Calculations on the reaction Al(acac)Cl* → AlCl* + acac* on Al/Cu-terminated θ-CuAl2(101) (acac: acetylacetonate) with rev-vdW-DF2 (remark: this method puts whole depositions too far uphill) yield a ΔE_rxn (species adsorbed separately) of 0.76 eV.